First-principles data

r²SCAN+rVV10 run on single layer of Ga2Se3 adopting an α-In2Se3-type lattice, at -1% biaxial strain, uniform polarization reversal at fixed lattice, starting with the fourfold metal below and sixfold above, s is the path length over all atoms (remark: not checked against measurements) finished: height of the middle anion above the metals' mean at s = 2.23 Å = 0.00 Å